compound & symmetry & theory & cell volume per atom [Å3/atom] \\
\hline
monoclinic Hf1 O4 W1 & P2$_1$/c & DFT (r2SCAN) & 11 \\
RbCoO2 & P-1 & r²SCAN+U & 17 \\